First-principles data

| Formula | Symmetry | Case | Functional | Remark | Result |
|---|---|---|---|---|---|
| trinickel carbide | P6322 | (11-20) surface, 11.3 Å thin film | GAM | doubtful: it includes the strain energy of another functional's geometry | surface energy σ 1.99 J/m^2 |
| SrRh6GeAs3 | P-6m2 | neutral As-on-Rh antisite (12-fold site), 33-atom cell, from the pure elements | BEEF-vdW | doubtful: it includes the strain energy of another functional's geometry | defect formation enthalpy ΔHf 2.42 eV |